| Compound | Case | Method | Remark | Hf 4f7/2 BE (vs. E_vac of the adsorbate-free surface, one-point calibration to experiment) [eV] |
|---|---|---|---|---|
| hydroxylated monoclinic HfO2(-111), with 2.3 terminal OH and 2.3 bridging OH per nm² | Hf atom (in C7H11HfN; bonded to N and 5 C, and to 4 O of the surface) of the adsorbed product of the step O-H* + O-Hf(C5H5)(NMe2)2* → (O)2Hf(C5H5)(NMe2)* + HNMe2 (earlier: HfCp(NMe2)3 binds at O-H and loses NMe2 as HNMe2), coverage 0.76 per nm² | PBEsol ΔSCF on r²SCAN+rVV10 geometries | its lab check passed, but had no case like this; its calibration, in a metal, may not carry over; the product may have lower forms; less sure for a transition metal in a compound | 20.54 |